Calculated properties

titanium digermanide (TiGe2) (space group P6222), (0001) surface plane, 11.3 Å slab
functional: rVV10
remark: doubtful: it includes the strain energy of another functional's geometry
surface energy: 1.5 J m⁻²

BaSr2FeO5 (barium strontium iron oxide), thin film exposing the (010) face, thickness: approx. 12 Å, indexing: ordered cell, substitution: S for outermost O
functional: GGA-PBEsol
average nearest-neighbor distance: 2.157 Å
thickness t measured between outermost atomic centres: 12.85 Å
distance from a substituted site to the nearest host atom in the film: 2.470 Å

full-Heusler VCo2Ga, iridium at the cobalt position (Ir_Co), 12.5% Ir-doped
functional: r²SCAN
length of lattice vector a: 5.775 Å
mean distance between the dopant and its 8 nearest neighbours: 2.552 Å
lattice volume change on a per-atom basis: 3.037 %

MgIn2Bi (space group P4/mmm), Tl substituting for In, 1 in 16
functional: HSEsol
density of electronic states g(E) within roughly 0.4 eV on either side of the Fermi level: 0.372 states/eV per atom

Ca3Pt2Ni7 (space group R-3m), neutral Ca vacancy (16-fold site), 36-atom cell
functional: GGA-PBEsol
remark: doubtful
net spin magnetisation per cell: 6.31 μB

Pd2Te2SeS (space group P21), (100) surface, 6.1 Å film
functional: BEEF-vdW
calculated smallest direct gap: 0.520 eV

hafnium indium carbide (Hf2InC) (space group R3m), (11-20) surface plane, 4.9 Å slab
functional: r2SCAN+SOC
E_vac − E_F: 3.7 eV

intermetallic LaAuSn (space group F-43m), (110) surface plane, 9.7 Å slab
functional: HSE
EA: 3.2 eV

intermetallic PrCu9Cd2 (space group P4/mbm)
functional: GGA-PBEsol
spin polarization ratio near the Fermi energy: 54.78 %
maximum local spin moment: 2.050 μB

AlB2-type MgB2 (space group P6/mmm), Ti substituting for Mg, 1 in 8
functional: GGA-PBEsol
substitution energy: -2.2 eV

SrScCuTe3 (space group Cmcm), (110) surface, 8.0 Å film
functional: r2SCAN+rVV10
ionization potential (IP): 4.7 eV

ZrGaSe (zirconium gallium selenide) (space group P4/nmm), iodine at the selenium position (ISe), 1 in every 8 substituted
functional: SCAN
density of electronic states g(E) within roughly 0.4 eV on either side of the Fermi level: 0.425 states/eV per atom